Calculated properties

Within DFT (LDA), SnGeTe4 in P-42c is found to have an energy of formation of 0.0 eV per atom.
Within r²SCAN+rVV10, HgBi₂F₈ in C2/m is found to have an energy of formation of -2.3 eV per atom.
Within hybrid DFT (HSE06), Ti₂MoCu in Fm3̄m (remark: doubtful: it includes the strain energy of another functional's geometry) is found to have an energy of formation of -0.1 eV per atom.
HfScRh₂Cu₂Si₄ in C222 was studied in r²SCAN+SOC, where its energy of formation equals -0.7 eV per atom.
HfPdZn₂ in P4/mmm was studied in DFT (PBEsol), where its energy of formation equals -0.3 eV per atom.
YScAs₂ in R3̄m was studied in DFT (r2SCAN), where its energy of formation equals -1.7 eV per atom.
Within PET-OMAD-S (machine-learned potential), Ti4Pt4Sn3Si in Amm2 is found to have an energy of formation of -0.9 eV per atom.
Ce2CuO4 in Cmce was studied in DFT (PBEsol), where its energy of formation equals -2.5 eV per atom.
Within r²SCAN+rVV10, YRu2P2 in I4/mmm (remark: doubtful: it includes the strain energy of another functional's geometry) is found to have an energy of formation of -1.2 eV per atom.
GdGa3O6 in C2/m was studied in SevenNet-0 (machine-learned potential), where its energy of formation equals -2.2 eV per atom.
TiCoZn in Cmcm was studied in MACE-MPA-0 (machine-learned potential), where its energy of formation equals -0.3 eV per atom.
Within DFT (r2SCAN), Ca₃SeTe₂ in Immm is found to have an energy of formation of -2.0 eV per atom.
Within LAK, RbIrF6 in R-3m (remark: doubtful: it includes the strain energy of another functional's geometry) is found to have an energy of formation of -2.2 eV per atom.
Fr₂AsOCl₄F in I4mm was studied in DFT (r2SCAN), where its energy of formation equals -1.6 eV per atom.
Within DFT (PBEsol), Ti₆W₃Ni₂Pd in Immm is found to have an energy of formation of -0.2 eV per atom.
Cu₃S₂Se in R3m was studied in DFT (LDA), where its energy of formation equals -0.2 eV per atom.